Computed values

the reaction cyclo[C(CCH2)CHCH(O)CHCH]* → cyclo[C(CCH)CHCH(O)CHCH]* + H* on Ru(10-11)
functional: harmonic transition-state theory on optB88-vdW//rev-vdW-DF2
remark: the same calculation in rev-vdW-DF2 missed its lab check on barriers
log₁₀ of the forward rate constant k<sub>f</sub> (s⁻¹) at 200 °C: 9.5
log₁₀ of the forward rate constant k<sub>f</sub> (s⁻¹) at 300 °C: 10.1
log₁₀ of the forward rate constant k<sub>f</sub> (s⁻¹) at 400 °C: 10.6
log10 of the reverse rate constant in s⁻¹ at 300 °C, per site at unit coverages: 6.8

decomposition of surface-bound BHF to surface-bound BF and hydrogen adatom on Mo(321)
functional: harmonic transition-state theory on r2SCAN+rVV10//rev-vdW-DF2
remark: the same calculation in rev-vdW-DF2 missed its lab check on barriers
log₁₀ of the forward rate constant k<sub>f</sub> (s⁻¹) at 200 °C: 11.8
log₁₀ of the forward rate constant k<sub>f</sub> (s⁻¹) at 300 °C: 12.0
log₁₀ of the forward rate constant k<sub>f</sub> (s⁻¹) at 400 °C: 12.2
log10 of the reverse rate constant in s⁻¹ at 300 °C, per site at unit coverages: 7.9